gas-phase reaction TiHCl3 → TiCl3 + H by PBE0-D3(BJ) => Ti-H internuclear distance to the outgoing ligand in the undissociated reactant 1.659 Å, cumulative Wiberg-Mayer bond order of the leaving ligand to the remaining fragment 0.88, k_rel (relaxed force constant) of the bond undergoing dissociation 193 N/m, total Bader charge of the departing ligand in the reactant complex -0.37 e, non-ZPE-corrected dissociation energy to fragments in their unrelaxed geometries 223 kJ/mol
gas-phase reaction Ti(MeCp)H3 → Ti(MeCp)H2 + H by PBE0-D3(BJ) => Ti-H internuclear distance to the outgoing ligand in the undissociated reactant 1.714 Å, cumulative Wiberg-Mayer bond order of the leaving ligand to the remaining fragment 0.83, k_rel (relaxed force constant) of the bond undergoing dissociation 162 N/m, total Bader charge of the departing ligand in the reactant complex -0.50 e, non-ZPE-corrected dissociation energy to fragments in their unrelaxed geometries 255 kJ/mol